DFT results

ordered InP0.5Sb0.5 [R3m, No. 160] / SevenNet-l3i5 (machine-learned potential) (remark: without LO-TO splitting) / highest-frequency Γ mode without LO–TO splitting 296 cm⁻¹